Computed values

| crystal | symmetry | case | functional | remark | result |
|---|---|---|---|---|---|
| Hf3Zr2N5 | Cm | neutral missing hafnium atom (site 2 of 3), 30 atoms per supercell | r2SCAN meta-GGA | - | D(E) averaged from about 0.4 eV below to about 0.4 eV above EF 0.289 states/eV per atom |
| MoPt2SiGe2 | Pmc2_1 | neutral carbon in an interstitial position, 24 atoms per supercell | optB88-vdW | - | D(E) averaged from about 0.4 eV below to about 0.4 eV above EF 0.290 states/eV per atom |
| SnGe5Si8 | R3m | neutral germanium on the silicon site (site 1 of 8), 42 atoms per supercell | GFN1-xTB (tight binding) | - | D(E) averaged from about 0.4 eV below to about 0.4 eV above EF 0.103 states/eV per atom |
| Au4In | C2/m | - | HISS | - | D(E) averaged from about 0.4 eV below to about 0.4 eV above EF 0.228 states/eV per atom |
| Zr3NbC4 | Cmmm | - | DFT-LDA | - | D(E) averaged from about 0.4 eV below to about 0.4 eV above EF 0.254 states/eV per atom |
| BaPdN | P4_2/mmc | neutral hydrogen in an interstitial position, 24 atoms per supercell | DFT (PBEsol) | - | D(E) averaged from about 0.4 eV below to about 0.4 eV above EF 0.429 states/eV per atom |
| Ag2PO4 | I4/mmm | neutral missing silver atom, 28 atoms per supercell | HSE06 hybrid DFT | - | D(E) averaged from about 0.4 eV below to about 0.4 eV above EF 0.304 states/eV per atom |
| Zr5NbCN5 | P4/mmm | - | r2SCAN+SOC | - | D(E) averaged from about 0.4 eV below to about 0.4 eV above EF 0.278 states/eV per atom |
| Hf7TiC2N2 | Pmm2 | Zr substituting for Hf (site 4 of 5), 1 in 21 | DFT (PBEsol) | - | D(E) averaged from about 0.4 eV below to about 0.4 eV above EF 0.516 states/eV per atom |
| Hf2TaNbC4 | I4/mmm | - | HSE06 hybrid DFT | - | D(E) averaged from about 0.4 eV below to about 0.4 eV above EF 0.223 states/eV per atom |
| rock-salt ScS | Fm-3m | O substituting for S, 1 in 16 | r2SCAN meta-GGA | - | D(E) averaged from about 0.4 eV below to about 0.4 eV above EF 0.540 states/eV per atom |
| Y2CdGe2 | P4/mbm | gallium on the germanium site, 1 of 12 replaced | DFT-LDA | - | D(E) averaged from about 0.4 eV below to about 0.4 eV above EF 0.363 states/eV per atom |
| WPt6Ni | P4/mmm | neutral H interstitial, 32-atom cell | HSE06 hybrid DFT | - | D(E) averaged from about 0.4 eV below to about 0.4 eV above EF 0.423 states/eV per atom; spin polarization near EF -14.87 %; net μ_spin per cell 4.908 μ_B; max. atomic spin moment ms 1.024 μ_B |
| MoCo5 | P-62m | iridium on the cobalt site (next to 9 Co and 3 Mo), 1 of 30 replaced | DFT (PBEsol) | - | D(E) averaged from about 0.4 eV below to about 0.4 eV above EF 1.206 states/eV per atom; spin polarization near EF -13.86 %; max. atomic spin moment ms 0.949 μ_B |
| Ta2Pd9Au | P4/mmm | neutral gold on the tantalum site, 24 atoms per supercell | vdW-DF3-opt1 | - | D(E) averaged from about 0.4 eV below to about 0.4 eV above EF 0.658 states/eV per atom |
| Ni4Cu3Al | Pmm2 | - | r2SCAN meta-GGA | - | D(E) averaged from about 0.4 eV below to about 0.4 eV above EF 0.753 states/eV per atom |
| Zr4TiC5 | R-3m | neutral titanium on the zirconium site (site 1 of 2), 30 atoms per supercell | OFR2 | - | D(E) averaged from about 0.4 eV below to about 0.4 eV above EF 0.163 states/eV per atom |
| MnPdTe | R3m | vanadium on the manganese site, 1 of 8 replaced | rMS-RPBEl | - | D(E) averaged from about 0.4 eV below to about 0.4 eV above EF 0.225 states/eV per atom; spin polarization near EF -39.10 %; net μ_spin per cell 1.988 μ_B; max. atomic spin moment ms 4.279 μ_B |
| W3SeS | Cmcm | - | r2SCAN+rVV10 | - | D(E) averaged from about 0.4 eV below to about 0.4 eV above EF 0.689 states/eV per atom |
| HfTiVSi2Ge | Pmmn | - | DFT-LDA | - | D(E) averaged from about 0.4 eV below to about 0.4 eV above EF 0.708 states/eV per atom |
| ZrIrAlGa | Cmc2_1 | - | DFT (PBEsol) | - | D(E) averaged from about 0.4 eV below to about 0.4 eV above EF 0.500 states/eV per atom; excess enthalpy over a mechanical mixture of Cmcm ZrIrGa2 and Cmcm ZrIrAl2 -0.945 meV per atom |
| Co14Al23Ge | P1 | - | HSE03 | - | D(E) averaged from about 0.4 eV below to about 0.4 eV above EF 0.277 states/eV per atom |
| Fe3Pd5 | Cmmm | neutral palladium on the iron site (next to 2 Fe and 10 Pd), 32 atoms per supercell | DFT (PBEsol) | - | D(E) averaged from about 0.4 eV below to about 0.4 eV above EF 0.856 states/eV per atom; spin polarization near EF -54.67 %; net μ_spin per cell 40.44 μ_B; max. atomic spin moment ms 3.160 μ_B |
| La2Ni2Sn | P4/mbm | neutral missing lanthanum atom, 30 atoms per supercell | HSE06 hybrid DFT | - | D(E) averaged from about 0.4 eV below to about 0.4 eV above EF 0.467 states/eV per atom |
| 2H-tantalum disulphide | P6_3/mmc | lead on the tantalum site, 1 of 8 replaced | TM | doubtful: the cells may differ in a second way, such as a distortion that only some of them made, so their differences needn't come from the stated change | D(E) averaged from about 0.4 eV below to about 0.4 eV above EF 0.584 states/eV per atom |
| MnSnNi6 | Fm-3m | - | PBEsol+SOC | - | D(E) averaged from about 0.4 eV below to about 0.4 eV above EF 1.039 states/eV per atom; max. atomic spin moment ms 3.320 μ_B; largest absolute orbital contribution to an atom's magnetic moment 0.017 μ_B |
| PdNi4In | F-43m | Pb substituting for In, 1 in 4 | r2SCAN meta-GGA | - | D(E) averaged from about 0.4 eV below to about 0.4 eV above EF 1.078 states/eV per atom |
| AgCu4Zn8 | C2/m | - | rMS-RPBEl | - | D(E) averaged from about 0.4 eV below to about 0.4 eV above EF 0.202 states/eV per atom |
| CoNiCu | P4mm | neutral missing cobalt atom (next to 4 Co and 8 Cu), 54 atoms per supercell | DFT (PBEsol) | - | D(E) averaged from about 0.4 eV below to about 0.4 eV above EF 1.158 states/eV per atom; spin polarization near EF -58.98 %; net μ_spin per cell 37.91 μ_B; max. atomic spin moment ms 1.729 μ_B |
| Nb2Mo2O9N | P1 | middle pair | r2SCAN meta-GGA | - | D(E) averaged from about 0.4 eV below to about 0.4 eV above EF 0.201 states/eV per atom; energy change ΔE on forming the pair from isolated defects -0.898 eV |
| BaYIn2 | P4/mmm | calcium on the barium site, 1 of 8 replaced | r2SCAN meta-GGA | - | D(E) averaged from about 0.4 eV below to about 0.4 eV above EF 0.604 states/eV per atom |
| TiZr2TaSe8 | C2/m | neutral Se vacancy (site 3 of 4), 24-atom cell | r2SCAN+D3(BJ) | - | D(E) averaged from about 0.4 eV below to about 0.4 eV above EF 0.309 states/eV per atom |